Calculated properties

formula & system & method & remark & soft-mode frequency along a [cm-1] & soft-mode frequency along b [cm-1] & soft-mode frequency along c [cm-1] & soft-mode share of the ionic permittivity along a & soft-mode share of the ionic permittivity along b & soft-mode share of the ionic permittivity along c \\
\hline
Ruddlesden-Popper-type Sr$_{3}$Hf$_{2}$O$_{7}$ & film with -2% equibiaxial strain in the (001) plane, C2/c symmetry, Ruddlesden-Popper prototype cell axes, a ≤ b & LDA & the same calculation in r2SCAN+rVV10 missed its lab check; r2SCAN+rVV10 missed a lab check of how strain shifts anatase's soft mode & 106 & 106 & 257 & 0.31 & 0.31 & 0.38 \\
anatase-structured TiO$_{2}$–SnO$_{2}$ ordered as a (001) superlattice & 1/1 cation monolayers per period, unstressed, I-4m2 phase, axes as in the undistorted anatase cell, a ≤ b & LDA & the same calculation in r2SCAN+rVV10 missed its lab check & 122 & 122 & 326 & 0.28 & 0.28 & 0.26 \\
Ruddlesden-Popper-type Sr$_{2}$TiO$_{4}$ & (001) film at +2% biaxial strain, space group Fmm2, the ideal Ruddlesden-Popper cell's axes a ≤ b & PBEsol & the same calculation in r2SCAN+rVV10 missed its lab check; functionals disagree on whether it's polar; the cell is polar, so this may be a frozen ferroelectric's response; r2SCAN+rVV10 missed a lab check of how strain shifts anatase's soft mode & 46 & 46 & 213 & 0.69 & 0.69 & 0.32 \\
rutile TiO$_{2}$–SiO$_{2}$ with (110) superlattice ordering & 1 and 3 cation planes in turn, stress-free, space group Pmm2, the ideal rutile cell's axes a ≤ b & r2SCAN+rVV10 & this method missed its lab check; undoped rutile TiO2 comes out much too soft & 352 & 352 & 140 & 0.38 & 0.38 & 0.15 \\